Simulation summary

We ran optPBE-vdW on the (100) surface of Sr-Ag-Zn-In compound SrAgZn$_{2}$In [Imm2] (4.3 Å film) and found that its N(E) within ~0.2 eV of E$_{F}$ is 0.682 states/eV per atom.
When Tl2HfCl4IBr [Cm] is calculated with PET-OMat-S (machine-learned potential) (remark: doubtful: it relaxed to a cell whose proportions differ from the given one's by over 8%), the B$_{0}$ is 5 GPa.
We ran DFT (LDA) on CoNiAgAl3 [I4/mmm] and found that its volume is 12.5 Å3/atom.
We ran DFT-PBEsol on a S-on-Te substitution in zirconium telluride (ZrTe) [P$\bar{6}$m2] (1 in 18) and found that its substitution energy is -0.89 eV.
When the (110) surface of manganese rhodium cobalt silicide (MnRhCoSi) [F$\bar{4}$3m] (4.1 Å film) is calculated with DFT-r2SCAN, the N(E) within ~0.2 eV of E$_{F}$ is 0.573 states/eV per atom, the spin polarisation of the electronic states near the Fermi level is -12.80 % and the largest single-site spin moment (m$_{max}$) is 3.939 μB.
When ordered Ta$_{0.25}$Nb$_{0.75}$Co$_{2}$ [Imm2] is calculated with DFT-r2SCAN (remark: doubtful), the volume is 13.0 Å3/atom.
We ran PBEsol+DMFT on monoclinic VInO$_{4}$ [C2/m] and found that its largest paramagnetic-state d-shell local moment at long times is 0.000 μB and its largest unscreened (instantaneous) d-shell local moment is 1.480 μB.
When the Fe-Pd-Au compound FePd$_{2}$Au [P4/mmm] is calculated with DFT-r2SCAN (remark: doubtful: it relaxed to a cell whose proportions differ from the given one's by over 8%), the volume is 15.1 Å3/atom.